Calculated properties

PBEsol predicts that Sn2SiSeS3 (space group Cm) (remark: doubtful: the cell and its end members may not have kept one structure) has a ΔE_mix vs. Cm Sn2SiSe4 and Cm Sn2SiS4 of -9.121 meV/atom.